DFT results

monoclinic HfO2 (space group P21/c), C on O's site next to W on Hf's site, charge 0, on the O site with 3 Hf at 2.04 to 2.14 Å; DFT (r2SCAN) (remark: such values missed their lab check, which had only other elements; the frozen core may make Hf's shifts 10 to 20% too large); initial-state chemical shift of the hafnium 4f binding energy for one atom 2.7 Å from the centre of the defect, referenced to the perfect lattice -0.02 eV; initial-state chemical shift of the hafnium 4f binding energy for one atom 3.0 Å from the centre of the defect, referenced to the perfect lattice -0.24 eV; initial-state chemical shift of the hafnium 4f binding energy for one atom 3.3 Å from the centre of the defect, referenced to the perfect lattice 0.12 eV
ordered Hf0.5Zr0.5O2 (space group #7), tantalum dopant on a hafnium site adjacent to a carbon dopant on an oxygen site, polar orthorhombic phase, Hf and Zr in alternate (001) planes, charge -1, on the O site with 2 Hf at 2.12 to 2.24 Å and 2 Zr at 2.15 to 2.26 Å; DFT (r2SCAN) (remark: such values missed their lab check, which had only other elements; the frozen core may make Hf's shifts 10 to 20% too large); initial-state chemical shift of the hafnium 4f binding energy for one atom 2.7 Å from the centre of the defect, referenced to the perfect lattice -0.46 eV